First-principles data

rutile GeO2 in #136, Al atom occupying a Ge lattice site, net spin 1 μB at charge 0 and 0 μB at charge -1 | DD-r²SCAN (remark: from an extrapolated curve; such values missed their lab check) | relaxation energy (charge 0, from the geometry of charge -1): 1.33 eV | Huang Rhys factor (charge 0, from the geometry of charge -1): 29